DFT results

tetragonal β-Bi2O3, +1% (001) biaxial strain, out-of-plane dimension fixed / PBEsol / energy relative to the unstrained cell 0.249 meV/atom / mean in-plane stress, positive in tension 0.627 GPa
tetragonal Cr-Pd compound CrPd3 (No. 139), under biaxial strain of -1.6% in the (001) plane / r2SCAN (remark: doubtful) / energy relative to the unstrained cell 3.644 meV/atom / mean in-plane stress, positive in tension -2.610 GPa
tetragonal MgHgPb2As4 (magnesium mercury lead arsenide) (No. 82), under biaxial strain of -0.5% in the (001) plane / PBEsol / energy relative to the unstrained cell 0.252 meV/atom / mean in-plane stress, positive in tension -0.257 GPa
tetragonal Pb3SnSe2Te2 (No. 123), uniaxial [110] strain of +1.5% / PBEsol / energy relative to the unstrained cell 2.656 meV/atom / uniaxial stress, positive in tension 1.830 GPa
triclinic Pt-Ni compound Pt7Ni4 (No. 2), under biaxial strain of -1% in the (010) plane / PET-OMat-S (machine-learned potential) / energy relative to the unstrained cell 2.713 meV/atom / mean in-plane stress, positive in tension -3.072 GPa
Zr2TiBi (Cmcm), -0.75% uniaxial strain along [001] / PET-OMat-S (machine-learned potential) (remark: doubtful: it relaxed to a cell whose proportions differ from the given one's by over 8%) / energy relative to the unstrained cell 0.145 meV/atom / uniaxial stress, positive in tension -0.258 GPa
rhombohedral graphite (C) (R-3m), -0.75% uniaxial strain along [11-20] / rev-vdW-DF2 / energy relative to the unstrained cell 1.630 meV/atom / uniaxial stress, positive in tension -7.805 GPa
antiperovskite Ba3SnO (Pm-3m), +3% biaxial strain in the (001) plane, other dimensions held / PET-MAD-S 1.6 (machine-learned potential) / energy relative to the unstrained cell 16.67 meV/atom / mean in-plane stress, positive in tension 2.549 GPa
MnCo2Ge (Fm-3m), -0.8% biaxial strain in the (001) plane / PET-OMat-S (machine-learned potential) / energy relative to the unstrained cell 1.154 meV/atom / mean in-plane stress, positive in tension -1.887 GPa
rhombohedral InGa6Sb5As2 (No. 160), under biaxial strain of -3% in the (0001) plane / SevenNet-0 (machine-learned potential) / energy relative to the unstrained cell 12.95 meV/atom / mean in-plane stress, positive in tension -2.479 GPa
tetragonal KNbO3 (potassium niobium oxide) (No. 99), under +3.6% shear between [110] and [001] / LDA / energy relative to the unstrained cell 4.462 meV/atom / shear stress 3.316 GPa
trigonal CsInBiH (cesium indium bismuth hydride) (No. 156), under biaxial strain of -2% in the (0001) plane / MACE-MPA-0 (machine-learned potential) / energy relative to the unstrained cell 3.599 meV/atom / mean in-plane stress, positive in tension -0.852 GPa